DFT results

MgSiN2 (P-6m2) by PBE+D3(BJ) => mean atomic volume 9.7 Å³/atom
Zr₂GeO₆ (Immm) by DFT (PBEsol) => average electron effective mass 0.51 mₑ
Li₂H₆SeSO₁₀ (P1), +1.6% biaxial strain in the (010) plane by DFT (PBEsol) => average electron effective mass 0.90 mₑ
PbSi₅C₅Sn (P3m1) by rev-vdW-DF2 => mean atomic volume 13.7 Å³/atom
HgGe₂Br₆ (P3̄m1) by rVV10 => formation enthalpy -0.81 eV atom⁻¹
hafnium zirconium boride (HfZrB₂) (P4/mmm) by SevenNet-0 (machine-learned potential) => minimum optical phonon frequency ω_min at the Γ point (imaginary modes negative) 115.8 cm-1
CaCdZn10 (P6/mmm), +2.4% uniaxial strain along [11-20] by DFT-LDA => computed band-gap energy 0.00 eV
rock-salt TiN (Fm-3m), +2% uniaxial strain along [001] by MEAM (force field) (remark: without LO-TO splitting) => ω_max(Γ) 493 cm-1
Ge3Si5 (Amm2), +3% biaxial strain in the (001) plane by Tersoff (force field) => minimum optical phonon frequency ω_min at the Γ point (imaginary modes negative) 122.4 cm-1
intermetallic MnFe₆Pt₂Pd (P4mm), +1% uniaxial strain along [001] by DFT (PBEsol) => average lateral strain -0.416 %
Mg3Zn2O5 (I4/mmm) by DFT (PBEsol) => mean atomic volume 9.5 Å³/atom
hafnium tin oxide (HfSnO₄) (P4̄2₁m) by DFT (PBE) => mean atomic volume 12.7 Å³/atom
fluorite-type NiSi₂, +0.75% biaxial strain in the (001) plane by DFT-LDA => density of states within about 0.2 eV of the Fermi energy 0.300 states/eV per atom, ⟨v_F⟩ 6.900 10⁵ m/s, E_strain 0.624 meV per atom, mean in-plane stress σ_∥ (positive = tensile) 0.990 GPa
YMnAu2Sn (P42/mnm) by DFT (PBE) => formation enthalpy -0.35 eV atom⁻¹
WTaCSi (R3m) by DFT (PBEsol) => density of states within about 0.2 eV of the Fermi energy 0.723 states/eV per atom, ⟨v_F⟩ 4.165 10⁵ m/s
indium phosphide (In₂P₃) (C2/m) by DFT (PBE) => mean atomic volume 24.6 Å³/atom